Calculated properties

When Ba4BiP (P4/mmm) is calculated with r2SCAN, the electronic density of states near the Fermi level (within about 0.4 eV) is 0.608 states/eV per atom.
We ran PET-OMat-S (machine-learned potential) on Zr3TiTa2Ge4 (Amm2) and found that its mean atomic volume is 18.0 Å³/atom.
We ran r2SCAN on S_P (site 1 of 5) in Al3B5P5As3 (P3m1) (substitution level 1/15) and found that its a-axis length is 3.513 Å, its c is 23.65 Å and its relative change in mean atomic volume is 0.767 %.
We ran HSE06 on the (101) surface of alpha-cristobalite GeO2 (P41212) (8.2 Å film) and found that its surface energy σ is 0.63 J m⁻².
We ran PBEsol on Ti6VRh5 (Cmmm) and found that its wavenumber of the lowest-lying optical phonon at the Brillouin zone centre (negative if imaginary) is 117.4 1/cm.
When Sb_Te (next to 4 Tl and 2 Zr) in Tl4ZrTe4 (C2/m) (substitution level 1/12) is calculated with HSE06 (remark: doubtful), the substitution energy is 1.60 eV.
When the KPrTe2(11-20) surface (R-3m) (4.6 Å thick film) is calculated with PBEsol (remark: doubtful: the gap is so narrow that the bands may be crossed or inverted), the calculated band gap is 0.05 eV.
When neutral N_i in Ni6In2N (P4/mmm) (supercell size: 36 atoms, reference: pure elements) is calculated with PBEsol, the ΔE_f is 2.46 eV.
When As_Ga in chalcopyrite CuGaTe2 (substitution level 1/8) is calculated with r2SCAN, the calculated widest gap in the density of states around E_F is 0.616 eV and the calculated electronic gap between occupied and empty levels is 0.616 eV. In the lab, undoped CuGaTe2 (chalcopyrite, I-42d) shows a band gap of 1.23 eV.
We ran r2SCAN on KAu (Pm-3m) and found that its mean atomic volume is 30.3 Å³/atom.
We ran LDA on the (100) surface of Al4PAs2Sb (I-42m) (8.6 Å film) (remark: doubtful: the gap is so narrow that the bands may be crossed or inverted) and found that its calculated band gap is 0.05 eV.
When Co2Pt3Ni (P-3m1) is calculated with EAM (force field) (remark: without LO-TO splitting), the top zone-centre optical mode is 249 1/cm.
We ran r²SCAN+rVV10 on Ni2Si (Fm-3m) (remark: doubtful: it includes the strain energy of another functional's geometry) and found that its E_f is -0.38 eV per atom. As measured, Ni2Si (δ, orthorhombic, Pnma) has a formation enthalpy of -33.6 kcal/mol.
When F_O (next to 2 Hf and 1 Nb) in HfNbO4 (P-42_1m) (substitution level 1/16) is calculated with r2SCAN, the a-axis length is 4.857 Å, the c is 6.285 Å, the average nearest-neighbor distance at the 3-coordinate dopant site is 2.271 Å and the relative change in mean atomic volume is 0.967 %.
We ran optPBE-vdW on the MnAu2Zn(110) surface (Fm-3m) (6.6 Å thick film) and found that its electron work function is 4.72 eV.
We ran HSEsol on a neutral Pd vacancy (site 2 of 2) in TiPd3 (I4/mmm) (32-atom cell) and found that its electronic density of states near the Fermi level (within about 0.4 eV) is 0.375 states/eV per atom.